Q: What does r²SCAN molecular dynamics give for the recoil ejection of Ga from the surface of rearranged form of bare β-Ga2O3(010) (kick 50° from the outward normal at a random open azimuth to the Ga atom, which has 4 Ga-O bonds to the surface and lies 0.29 Å below the highest atom, 1.37 nm² cell at 0 K) (remark: not checked against measurements; it probably has to squeeze past another atom; a weaker kick sends it skimming sideways, and might free it in the end)?
A: The recoil energy threshold is 20.3 eV and the threshold recoil energy normalized to the frozen-atom removal energy is 1.81.

Q: What does r²SCAN molecular dynamics give for the recoil ejection of Rh from the surface of clean (111)-oriented rhodium surface (θ = 0° kick along the outward normal to the uppermost atom (Rh, 9 Rh-Rh bonds), 0.75 nm² cell, 0 K) (remark: this method missed its lab check on differences between elements' cohesive energies)?
A: The recoil energy threshold is 7.18 eV and the threshold recoil energy normalized to the frozen-atom removal energy is 1.04.

Q: What does r²SCAN molecular dynamics give for the recoil ejection of HfF from the surface of amorphous HfO2 (6.7 OH per nm²) after substitution of F for OH at 6.7 per nm² (outward-normal kick to the whole HfF group incl. shared ligands, 4 Hf-O, 2 Hf-F and 1 F-Hf bonds to the surface, Hf 3.49 Å below the highest atom, 1.19 nm² cell, 0 K) (remark: not checked against measurements; may be off, as the trajectory didn't conserve energy well; it probably has to squeeze past another atom; a learned potential made the glass; the threshold for a recoil of one of its atoms alone could be quite different)?
A: The recoil ejection threshold for Hf leaving as HfF3O is 25.3 eV.

Task: estimate the r²SCAN molecular dynamics result for the recoil ejection of Cl from the surface of initially bare Ge(100), with buckled dimers (p(2×2)), then modified (added Cl: 6.3 per nm²) (kick along the outward normal to the Cl atom, which has 1 Cl-Ge bond to the surface and is outermost, 1.28 nm² cell at 0 K) (remark: this method missed its lab check on differences between elements' cohesive energies).
Answer: recoil energy threshold 3.92 eV and threshold recoil energy normalized to the frozen-atom removal energy 1.11